Simulation summary

| compound | system | method | remark | result |
|---|---|---|---|---|
| (101) surface of α-cristobalite SiO2 with 4.9 Q³ silanols/nm² | band of the Si-O stretch of O bonded to Mo and Si (mixed with the Mo-O stretch of O bonded to Mo and Si; motion of the slab's own bonds; one mode per cell) at the reacting site after the step O-H* + MoOCl4 → O-MoOCl3* + HCl, in-plane cell area of 1.6 nm² | PBEsol | such values missed their lab check in r2SCAN+rVV10; the product may have lower forms | harmonic frequency 946 1/cm |
| otherwise H-covered Si(111) | band of the antisymmetric deformation of GeH3 bonded to Si (2 modes per cell) at the reacting site after the step GeH4(g) → GeH3* + H* (at two neighbouring top atoms (bare Si and bare Si)), 1.2 nm² cell | rev-vdW-DF2 | the product may have lower forms | harmonic band position averaged over modes with intensities as weights 848 1/cm |